A neutral vacant Mg site (next to 2 Cu and 10 Mg) in AlCuMg14 (No. 187) (48-atom cell) was studied in SG4, where its density of states within about 0.4 eV of the Fermi level equals 0.362 states/eV per atom.
Within r2SCAN, SnGa2Mn2 (No. 164) is found to have an energy of formation of 0.0 eV/atom.
Within WC, a (110) thin film of RhTiAs (about 8 Å thick (on the ordered crystal's own axes), with P for the outermost As) (remark: doubtful: the gap is so narrow that the bands may be crossed or inverted) is found to have a computed band gap of 0.1 eV.
Within LDA, the (110) InHBr surface (No. 12) (12.7 Å film) (remark: doubtful: the cells may differ in a second way, such as a distortion that only some of them made, so their differences needn't come from the stated change) is found to have an ionization energy of 5.7 eV.
Pb substituting for Ge in A15 Cr3Ge (1 in 8) was studied in HSE06 (remark: doubtful: it includes the strain energy of another functional's geometry), where its substitution energy equals 3.7 eV.
the (11-20) Hf2Mg3 surface (No. 166) (9.5 Å film) was studied in HSE06, where its work function equals 3.3 eV.
Within r²SCAN+rVV10, Bi substituting for Ge (site 1 of 3) in Ni2TiZrGe4 (No. 99) (1 in 16) is found to have a substitution energy of 1.6 eV.
Within r2SCAN, the (110) Co2P2O7 surface (No. 12) (10.0 Å film) is found to have a largest spin moment on one atom of 2.683 μB.
NiIr4Ru4 (No. 139) was studied in optB88-vdW, where its density of states within about 0.2 eV of the Fermi level equals 0.886 states/eV per atom.
The neutral As self-interstitial in PdRuAs (No. 216) (48-atom cell, from the pure elements) was studied in MS0 (remark: doubtful: it includes the strain energy of another functional's geometry), where its defect formation energy equals 0.9 eV.
the (11-20) AuNiPd2 surface (No. 166) (6.9 Å film) was studied in PBEsol, where its net moment equals 0.3 μB/atom.
Within LDA, Zn substituting for Al in ordered Hf0.5Ti0.5Al2 (No. 216) (1 in 32) (remark: doubtful: it includes the strain energy of another functional's geometry) is found to have a substitution energy of -0.4 eV.
Zn substituting for Pt in PdPt2RhSc4 (No. 166) (1 in 8) was studied in PBEsol, where its substitution energy equals 1.7 eV.
Within v2-sregTM, a neutral Al-on-Ti antisite in Al6TiSc (No. 123) (64-atom cell) is found to have a density of states within about 0.4 eV of the Fermi level of 0.412 states/eV per atom.
Within HSE06, the (11-20) NiRu3 surface (No. 187) (8.0 Å film) is found to have a computed band gap of 0.0 eV.
Within r2SCAN, a neutral vacant Ta site (next to 8 W) in RuW3Ta4 (No. 47) (32-atom cell) is found to have a density of states within about 0.4 eV of the Fermi level of 0.590 states/eV per atom.
AlLaGe2 (No. 63) was studied in r²SCAN+SOC (remark: doubtful: it includes the strain energy of another functional's geometry), where its energy of formation equals -0.6 eV/atom.
A neutral Pd-on-La antisite (12-fold site) in Pd5La2Si2 (No. 123) (36-atom cell, from the pure elements) was studied in r²SCAN+SOC (remark: doubtful: it includes the strain energy of another functional's geometry), where its defect formation energy equals 2.6 eV.
Within r²SCAN+D3(BJ), the (100) AlGa4P4As surface (No. 119) (7.8 Å film) is found to have an ionization energy of 5.5 eV.
A neutral I vacancy (5-fold site) in alpha-Cs2CdI4 (P21/m) (28-atom cell) was studied in PBEsol (remark: doubtful: the moment doesn't fit the electron count, so bands are partly filled on this k-mesh), where its computed widest gap near the Fermi level equals 2.164 eV and its computed gap between filled and empty levels equals 0.000 eV.
Within PBEsol, the (010) Sc3As2S surface (No. 71) (10.7 Å film) is found to have a work function of 3.6 eV.
Within HSE06, Au substituting for Zn in wurtzite ZnTe (No. 186) (1 in 18) (remark: doubtful: it includes the strain energy of another functional's geometry) is found to have a substitution energy of 1.9 eV.
Within r2SCAN, a neutral Au vacancy in Nb3Au (Pm-3n) (32-atom cell) is found to have a mean outward shift of the defect site's first shell of neighbours of -0.072 Å and a largest shift of a host atom of 0.082 Å.
Within mTASK, In substituting for Al in Al2ZnTe4 (No. 111) (1 in 8) is found to have a computed widest gap near the Fermi level of 2.393 eV and a computed gap between filled and empty levels of 2.393 eV.